Simulation summary

Mn adatom on Cu(111) / r2SCAN+rVV10 / adatom–Cu bond length (shortest) at the lowest-barrier diffusion transition state 2.41 Å / height above the topmost atom of the clean surface at the saddle point of the lowest-barrier hop 1.94 Å / net Bader charge at the saddle point of the lowest-energy hopping path 0.59 e / absolute Hirshfeld spin moment of the adatom at the saddle point of the easiest hop 4.87 Bohr magnetons